With rev-vdW-DF2, we obtain for N [P-1, no. 2] (+1.5% strain along [010], no Poisson relaxation) (remark: doubtful) a reciprocal of the direction-averaged inverse hole effective mass of 5.101 m_e. With DFT-PBEsol, we obtain for Sn$_{4}$C$_{5}$ [C2/m, no. 12] an enthalpy of formation of 1.60 eV per atom.